Compound  Symmetry  Case  Theory  Remark  Result  measured
Ba2LaZr3AsO8  No. 129  -  DFT (r2SCAN)  -  formation energy -3.3 eV per atom  -
Be5O4Te  No. 113  -  DFT (r2SCAN)  -  density 3.74 g/cm³; cohesive energy 5.55 eV/atom  -
ThRu2Si2  I4/mmm  -  DFT (r2SCAN)  -  bulk modulus 175 GPa  -
Sc2BAs3O12  No. 176  (10-11) facet  DFT (r2SCAN)  -  surface energy 0.8 J/m²  -
MgZnO2  No. 123  -  DFT (r2SCAN)  -  formation energy -2.2 eV per atom  -
ZrGa2Al  I4/mmm  (213) surface  DFT (r2SCAN)  -  surface energy 1.4 J/m²  -
BaCu2P4  No. 70  (133) facet  DFT (r2SCAN)  -  surface energy 0.6 J/m²  -
Y2CBr2  No. 164  -  hybrid DFT (HSE06)  -  calculated least direct gap 1.66 eV; calculated band gap with spin-orbit coupling 1.52 eV  -
Y4Sb3O  No. 129  -  DFT (r2SCAN)  -  density 5.90 g/cm³; energy above competing phases 24 meV/atom; cohesive energy 5.21 eV/atom; states at Fermi level 0.21 per eV per atom  -
TlPa3O8  No. 194  -  r2SCAN+rVV10  -  density 9.51 g/cm³; energy above competing phases 48 meV/atom; cohesive energy 7.27 eV/atom  -
TaGe2 (tantalum digermanide)  No. 180  -  DFT (r2SCAN)  -  density 11.21 g/cm³; states at Fermi level 0.388 per eV per atom  density 11.392 g/cm³ (CrSi2 type, X-ray density)
Y3AgSiSe7  No. 173  -  r2SCAN+rVV10  -  electrons' least distance to the next band, among the states near their edge 0.40 eV; electron mass in the lightest direction 0.72 mₑ; electron mass in the heaviest direction 1.06 mₑ; distance from the electrons' edge to the other spin's 0.00 eV; electrons' distance to the next band at their edge 0.67 eV; holes' least distance to the next band, among the states near their edge 0.00 eV  -
Sc4AsS4  No. 87  -  DFT (r2SCAN)  -  shear modulus 53 GPa; Young's modulus 131 GPa  -
Sc9Hf4Al7C16  No. 160  -  DFT (r2SCAN)  -  formation energy -0.7 eV per atom  -
TaNbAuC  R-3m  (0001) surface  DFT (r2SCAN)  -  adsorption energy of whole H2O in r2SCAN -0.31 eV  -
La6Zn2O6Te2Se3  No. 119  As substituting for Se (As(Se))  a hydrogen-like model (on r2SCAN's band mass)  a hydrogen-like estimate  dopant acceptor level above the valence-band top 0.03 eV; defect's deepest level, from the nearer band edge 0.03 eV  -